Simulation summary

We ran DFT (r2SCAN) on Sr2NiRuZn6 [R-3m] and found that its resistivity times mean free path along worst axis is 24.6 ×10⁻¹⁶ Ω m².
When Ti4NbRu5 [P4/mmm] is calculated with DFT (r2SCAN), the resistivity times mean free path along worst axis is 30.5 ×10⁻¹⁶ Ω m².
We ran DFT (r2SCAN) on B2CaCoRh [No. 119] and found that its resistivity times mean free path along worst axis is 70.4 ×10⁻¹⁶ Ω m².
We ran DFT (r2SCAN) on HfIn2Pt4Sc [No. 187] and found that its resistivity times mean free path along worst axis is 21.2 ×10⁻¹⁶ Ω m².
When Pd8In2Sn [C2/m] is calculated with DFT (r2SCAN), the resistivity times mean free path along worst axis is 12.2 ×10⁻¹⁶ Ω m².
We ran DFT (r2SCAN) on NbIr3Al2 [P4/mmm] and found that its resistivity times mean free path along worst axis is 13.9 ×10⁻¹⁶ Ω m².
When Mg2Au4Ga [C2/m] is calculated with DFT (r2SCAN), the resistivity times mean free path along worst axis is 17.1 ×10⁻¹⁶ Ω m².
We ran DFT (r2SCAN) on Ta5VW6 [No. 71] and found that its resistivity times mean free path along worst axis is 8.23 ×10⁻¹⁶ Ω m².
When AgCoLa [No. 51] is calculated with DFT (r2SCAN), the resistivity times mean free path along worst axis is 33.9 ×10⁻¹⁶ Ω m².
When Au2Ga3Mg3Pt [No. 189] is calculated with DFT (r2SCAN), the resistivity times mean free path along worst axis is 14.3 ×10⁻¹⁶ Ω m².
We ran DFT (r2SCAN) on HfNb2Sn [P4/mmm] and found that its resistivity times mean free path along worst axis is 13.9 ×10⁻¹⁶ Ω m².
We ran DFT (r2SCAN) on O5OsPb2 [No. 71] and found that its resistivity times mean free path along worst axis is 69.1 ×10⁻¹⁶ Ω m².
When Cu3RhZn6 [No. 11] is calculated with DFT (r2SCAN), the resistivity times mean free path along worst axis is 18.1 ×10⁻¹⁶ Ω m².
We ran DFT (r2SCAN) on Ga3Y2Zn2 [No. 63] and found that its resistivity times mean free path along worst axis is 59.0 ×10⁻¹⁶ Ω m².
We ran DFT (r2SCAN) on Ni2Sr5 [No. 15] and found that its resistivity times mean free path along worst axis is 53.0 ×10⁻¹⁶ Ω m².
When Ga2PtRu [No. 123] is calculated with DFT (r2SCAN), the resistivity times mean free path along worst axis is 16.8 ×10⁻¹⁶ Ω m².
When BCa2Pd6Si [No. 166] is calculated with DFT (r2SCAN), the resistivity times mean free path along worst axis is 26.3 ×10⁻¹⁶ Ω m².
We ran DFT (r2SCAN) on AlBaGa2Ru [No. 123] and found that its resistivity times mean free path along worst axis is 24.0 ×10⁻¹⁶ Ω m².
We ran DFT (r2SCAN) on Sr2Pd5Ge3 [Ibam] and found that its resistivity times mean free path along worst axis is 34.6 ×10⁻¹⁶ Ω m².
We ran DFT (r2SCAN) on C3Cr2LaY [No. 8] and found that its resistivity times mean free path along worst axis is 60.5 ×10⁻¹⁶ Ω m².
We ran DFT (r2SCAN) on YZn9Zr2 [No. 166] and found that its resistivity times mean free path along worst axis is 17.0 ×10⁻¹⁶ Ω m² and its spin polarisation of current is -11 %.
When HfPd6Sn [No. 123] is calculated with DFT (r2SCAN), the resistivity times mean free path along worst axis is 32.8 ×10⁻¹⁶ Ω m².
When Ga2InRhSc4 [No. 166] is calculated with DFT (r2SCAN), the resistivity times mean free path along worst axis is 18.8 ×10⁻¹⁶ Ω m².
We ran DFT (r2SCAN) on Hf3Ta3FeGa2 [P-62m] and found that its resistivity times mean free path along worst axis is 46.1 ×10⁻¹⁶ Ω m².